Formula  Space group  Theory  Remark  Enthalpy of mixing ΔH_mix from the Pnma end members SrZrO₃ and SrPbO₃ [meV per atom]
Sr4ZrPb3O12  P-1  rSCAN  doubtful: it includes the strain energy of another functional's geometry  1.534
monoclinic Sr₂ZrPbO₆  P2₁/c  mBEEF  doubtful: it includes the strain energy of another functional's geometry  1.977